## CuO [P4₂/mmc]
WC results
remark: doubtful: it includes the strain energy of another functional's geometry
formation energy: -0.60 eV/atom
expt.: CuO (monoclinic, C2/c): formation enthalpy = -155 kJ/mol (298 K)

## In₇N₂P₄As [R3m]
r2SCAN+D3(BJ)-ATM results
formation energy: -0.13 eV/atom

## MoTiSiC₃ [P3m1]
MACE-MPA-0 (machine-learned potential) results
formation energy: 0.01 eV/atom

## Ba2Bi2O2S3 [C2/m]
HSE results
formation energy: -1.59 eV/atom

## YScInGaN4 [Pm]
GGA-PBEsol results
formation energy: -0.85 eV/atom

## Rb₅KO₂Te [P4/mmm]
LAK results
remark: doubtful: it includes the strain energy of another functional's geometry
formation energy: -1.12 eV/atom

## CsRbZn₂P₂ [P3̄m1]
vdW-DF results
formation energy: -0.62 eV/atom

## CaLaIrCu [P3m1]
PET-OMat-S (machine-learned potential) results
formation energy: -0.40 eV/atom

## SrS₄ [P2/m]
GGA-PBEsol results
formation energy: -0.72 eV/atom

## Cu₂SnSb₂ [R3̄m]
r²SCAN results
formation energy: 0.17 eV/atom

## La₂PdTe [R3̄m]
HSE results
formation energy: -1.31 eV/atom

## KNaLiVSe₄ [I4̄]
SevenNet-l3i5 (machine-learned potential) results
formation energy: -0.98 eV/atom

## LaCu₂BiO₂Se₂ [P4mm]
MS-B86bl results
formation energy: -1.24 eV/atom

## CsTlTiF6 [P312]
PET-MAD-S 1.6 (machine-learned potential) results
formation energy: -3.25 eV/atom

## Ag₄NiAu [P4/mmm]
GGA-PBEsol results
formation energy: 0.07 eV/atom

## TaNbZnNi [P4mm]
PET-OMat-S (machine-learned potential) results
formation energy: -0.13 eV/atom